| Compound | Case | Theory | Remark | Binding energy relative to the free atom (positive = bound) [eV] |
|---|---|---|---|---|
| lone Zn ad-atom on Al(111) | before reaction with the surface | GGA-PBEsol | the same calculation in r2SCAN+rVV10 missed its lab check | 0.96 |